DFT results

| Compound | Symmetry | Case | Theory | Remark | Result |
|---|---|---|---|---|---|
| ordered W0.5Mo0.5O3 | Pmc21, no. 26 | - | LAK | - | electron effective mass 0.83 m_e |
| Pd3Li | Pm-3m, no. 221 | indium atom occupying a lithium lattice site, on 1 of 8 sublattice sites | PET-OMat-S (machine-learned potential) | - | substitutional energy -0.5 eV |
| zinc-blende Si0.5Ge0.5 | F-43m, no. 216 | (110) facet, 21.5 Å film with H-terminated surfaces | DFT-LDA | doubtful: it includes the strain energy of another functional's geometry | E_surf with the bulk solid and H2 molecules as reference states 0.118 J m-2 |
| MoTaS2Se2 | P-6m2, no. 187 | iodine atom occupying a sulfur lattice site, on 1 of 8 sublattice sites | PBE+D3(BJ) | - | cell length a 3.307 Å; cell parameter along the c axis 12.64 Å; doped-site bond distance d_avg, averaged over the 3 nearest neighbours 2.820 Å; change in cell volume per atom 3.795 % |